Computed values

## TiTa₃B₄ in Pmm2
r2SCAN+rVV10 results
width of the hyperbolic range of photon energy: 0.00 eV
chroma C*: 6
lightness L*: 76
redness a*: 1
yellowness b*: 6
least plasma energy over polarisations: 3.42 eV

## Na₁₃C₄F₁₂ in P4/mmm
r2SCAN with independent particles and HSE06's gap results
absorption coefficient at 589 nm: 0.00 per μm

## Li₂GeI₄ in Cmcm, spin polarisation off
r²SCAN results
density: 4.36 g/cm³
cohesive energy: 2.61 eV/atom

## Na2GeSeCl2 in Pmn21
r2SCAN+rVV10, averaged at 300 K results
mean hole mass: 0.21 mₑ